Calculated properties

r2SCAN+rVV10 gives MoOCl4 adsorbed on hydroxylated monoclinic HfO₂(-111) surface with 2.3 terminal and 2.3 bridging OH groups per nm² (1.31 nm² supercell) (remark: includes a surface proton's move; the adsorbed molecule has a nearly broken bond) a change in the cell's dipole moment on adsorption (positive if its positive end points outward) of -0.40 e Å and a zero-point correction to the adsorption energy of 0.03 eV.
r2SCAN+rVV10 predicts that (cyclopentadienyl)tris(dimethylamido)hafnium adsorbed on TiN(111) capped with a complete NH layer in place of the next N layer (0.93 nm² supercell) has a change in the cell's dipole moment on adsorption (positive if its positive end points outward) of 0.00 e Å, a change in work function on adsorption of 0.00 eV, a zero-point correction to the adsorption energy of 0.04 eV and a harmonic entropy of adsorption (250 °C, 1 bar) of -218 J/(mol K).
r2SCAN+rVV10 predicts that H2O adsorbed on a full inhibitor layer of butyltrihydroxysilane (bound by Si(nBu)(OH)3 + NH2* → SiC4H11O3* + NH3; 3.4 per nm²) on amorphous Si₃N₄ with surface densities of 4.3 NH₂ and 4.3 NH per nm² (1.16 nm² supercell) (remark: one patch of a glass that a learned potential made; the slab has a lower form) has a change in the cell's dipole moment on adsorption (positive if its positive end points outward) of -0.10 e Å, a zero-point correction to the adsorption energy of 0.11 eV and a harmonic entropy of adsorption (250 °C, 1 bar) of -153 J/(mol K).
r2SCAN+rVV10 predicts that H2O adsorbed on a full inhibitor layer of methanesulfonic acid (bound by MeSO3H → CH3SO3* + ½ H2; 5.7 per nm²) on clean Ru(0001) (1.57 nm² supercell) (remark: the reference surface relaxed to a lower form) has a change in the cell's dipole moment on adsorption (positive if its positive end points outward) of 0.05 e Å, a change in work function on adsorption of -0.07 eV, a zero-point correction to the adsorption energy of 0.07 eV and a harmonic entropy of adsorption (250 °C, 1 bar) of -120 J/(mol K).
r2SCAN+rVV10 predicts that (1-ethyl-1,4-cyclohexadiene)(ethylbenzene)ruthenium adsorbed on hydroxylated α-cristobalite SiO₂(101) (4.9 single silanols/nm²) (1.63 nm² supercell) has a change in the cell's dipole moment on adsorption (positive if its positive end points outward) of 0.67 e Å, a zero-point correction to the adsorption energy of 0.05 eV and a harmonic entropy of adsorption (250 °C, 1 bar) of -206 J/(mol K).
r2SCAN+rVV10 predicts that HfCl4 adsorbed on Si(110), with one H on each top Si atom (1.25 nm² cell) has a change in the cell's dipole moment on adsorption (positive if its positive end points outward) of -0.06 e Å, a zero-point correction to the adsorption energy of 0.01 eV and a harmonic entropy of adsorption (250 °C, 1 bar) of -157 J/(mol K).